Computed values

Task: estimate the PBE result for BaSr3F4Cl4 (#107).
Answer: low-frequency dielectric constant 10.5

Q: What does PBEsol give for a (110) slab of KNaSe (#216) (12.9 Å thick layer)?
A: The EA is 2.17 eV.

Task: estimate the PBEsol result for a (100) slab of CoB (#62) (10.2 Å thick layer).
Answer: workfunction 4.42 eV

Experiment gives ZnSiAs2 (I-42d) a formation enthalpy of -92.9 kJ/mol.
Task: estimate the PBEsol result for chalcopyrite ZnSiAs2 (#122).
Answer: formation energy from the elements -0.14 eV/atom

Q: What does PBEsol+D3(BJ) give for a two-dimensional structure of AlSe (#12) (2-layer)?
A: The conduction-band effective mass is 0.36 mₑ.

Q: What does PET-OMat-S (machine-learned potential) give for Zr_Hf in HfNb2CN2 (#164) (site fraction 1/4)?
A: The substitutional energy is 0.10 eV.

Q: What does MACE-MPA-0 (machine-learned potential) give for Ta_Hf in Hf2CO (#166) (site fraction 1/14)?
A: The substitutional energy is 1.40 eV.

Q: What does rev-vdW-DF2 give for TaSnSe4 (#164)?
A: The DOS near EF (about ±0.4 eV) is 0.351 states/eV per atom.

Q: What does PBEsol give for neutral V_Si (site 4 of 4) in HfTiIr2Si4 (#6) (periodic cell with 32 atoms)?
A: The DOS near EF (about ±0.4 eV) is 0.543 states/eV per atom.

Task: estimate the PET-OMat-S (machine-learned potential) result for InGa2Al2Sb5 (Cm).
Answer: longitudinal sound velocity vl (polycrystalline) 3.970 km s⁻¹, transverse elastic wave velocity in the polycrystal 2.265 km s⁻¹ and Debye temperature (elastic) 237.8 K

Task: estimate the r²SCAN result for HfZr2TiO8 (I-42m).
Answer: lattice parameter along the a axis 5.033 angstrom and c 10.40 angstrom

Q: What does r²SCAN give for Sb_Si in HfSiO4 (#141) (site fraction 1/8)?
A: The substitutional energy is 8.29 eV.

Task: estimate the PBE result for a (11-20) slab of ordered Hg0.8Zn0.2Se (#160) (6.4 Å thick layer).
Answer: EA 4.45 eV

Q: What does PBE give for LaB2O4Cl (#2) (remark: doubtful: it includes the strain energy of another functional's geometry)?
A: The formation energy from the elements is -2.73 eV/atom.

Task: estimate the PBE result for a (111) slab of PdPt3 (#221) (9.1 Å thick layer).
Answer: DOS near EF (about ±0.2 eV) 2.009 states/eV per atom

Task: estimate the PBEsol result for the (11-20) surface of CaPbS2 (R-3m) (4.1 Å film).
Answer: surface energy per unit area 0.46 J/m²